LuVS6 (lutetium vanadium sulfide) (No. 6), sheet, 1 layer thick | PET-OMAD-S (machine-learned potential) (remark: doubtful: it includes the strain energy of another functional's geometry) | formation enthalpy -0.8 eV per atom
ordered Zr0.5Ti0.5O2 (No. 13) | DFT (r2SCAN) (remark: doubtful: it includes the strain energy of another functional's geometry) | formation enthalpy -3.5 eV per atom; vs experimental value: ZrTiO4 (Pbcn): formation enthalpy = -2024.1 kJ/mol (298 K)
InSb3Se2Te4 (Pm) | PBEsol+D3(BJ) (remark: doubtful: it includes the strain energy of another functional's geometry) | formation enthalpy -0.2 eV per atom
Sr2CuO3 (Immm) | PBE+D3 | formation enthalpy -2.1 eV per atom